Compound & Method & Remark & Result \\
\hline
SiH$_{2}$Cl adsorbate on Mo(110) & rev-vdW-DF2 & some starts fell apart, so it may be short-lived & shortest bond from adsorbate Si to surface Mo 2.50 Å; shortest bond from adsorbate H to surface Mo 1.86 Å; Si-H bond length within the adsorbate 1.74 Å; Si-Cl bond length within the adsorbate 2.07 Å \\
cyclo[CH(SiH$_{2}$)CHCHCHCH]/MoSi$_{2}$(10-11) (hexagonal, Si termination) & rev-vdW-DF2 & - & shortest bond from adsorbate Si to surface Mo 2.54 Å; shortest bond from adsorbate Si to surface Si 2.79 Å; shortest bond from adsorbate H to surface Mo 1.82 Å; shortest bond from adsorbate C to surface Si 1.96 Å; longest Si-H bond length within the adsorbate 1.76 Å; Si-C bond length within the adsorbate 1.93 Å \\
adsorbed SiH$_{3}$I on Si-terminated Mo$_{3}$Si(110) & rev-vdW-DF2 & some starts fell apart, so it may be short-lived & shortest bond from adsorbate Si to surface Mo 2.58 Å; shortest bond from adsorbate Si to surface Si 2.67 Å; shortest bond from adsorbate H to surface Mo 1.82 Å; shortest bond from adsorbate I to surface Si 3.07 Å; longest Si-H bond length within the adsorbate 1.71 Å; Si-I bond length within the adsorbate 2.62 Å \\
adsorbed SiCl$_{2}$F on Si-terminated Mo$_{5}$Si$_{3}$(110) & rev-vdW-DF2 & - & shortest bond from adsorbate Si to surface Mo 2.47 Å; shortest bond from adsorbate Cl to surface Mo 2.65 Å; F-Si bond length within the adsorbate 1.62 Å; longest Si-Cl bond length within the adsorbate 2.18 Å \\